Calculated properties

At the HSE06 on r2SCAN geometries level, an O atom (bonded to 2 In and 1 Zn; 3.47 Å from the defect) at interstitial H (charge +1; as a hydroxyl; nearest metals Ga at 2.4 Å, Ga at 2.5 Å, In at 2.7 Å, Ga at 2.8 Å and In at 3.5 Å) in low-density amorphous InGaZnO₄ (5.53 g/cm³) (remark: such values missed their lab check; a learned potential made the glass) shows a quadrupole coupling C_Q of ¹⁷O of 5.30 MHz.